Simulation summary

Compound & Symmetry & System & Functional & net spin moment [μB/atom] \\
\hline
(110) MnFeAl$_2$ surface & Fm$\bar{3}$m, #225 & thickness t = 4.1 Å & DFT (LDA) & 1.20 \\